First-principles data

ordered PtAl1.5Ga0.5 (Pn-3m, #224) by DFT (PBEsol) -> theoretical VBM–CBM gap 0.00 eV